Computed values

| compound | symmetry | system | functional | work function [eV] |
|---|---|---|---|---|
| NiTiBaAs2 (100) surface | I-4m2 | film 8.0 angstroms in thickness | r2SCAN | 3.90 |
| Pd2MgAs (100) surface | Cmcm | film 8.3 angstroms in thickness | PBEsol | 4.37 |